| Formula | Space group | Theory | Result |
|---|---|---|---|
| CuLa5 | C2/m, No. 12 | r²SCAN | product of resistivity and electron mean free path along the least favourable axis 25.2 ×10⁻¹⁶ Ω m² |
| Mn3Hf2Si | C2/m, No. 12 | r²SCAN | log-log slope of magnetic moment versus volume 2.28; bulk modulus 111 GPa |
| NbTiAs | Pmmn, No. 59 | r²SCAN | 3d orbital population per Ti atom (occupied states) 3.0; titanium 3d band centre (filled states only, Fermi level at zero) -1.88 eV; 4d orbital population per Nb atom (occupied states) 4.4; niobium 4d band centre (filled states only, Fermi level at zero) -2.63 eV; 4s orbital population per As atom (occupied states) 1.5; arsenic 4s band centre (filled states only, Fermi level at zero) -12.24 eV |
| TaNpCsO6 | Imma, No. 74 | r²SCAN | me* along b 2.1 m₀; me*[001] 4.9 m₀; conduction-band effective mass along a 8.0 m₀ |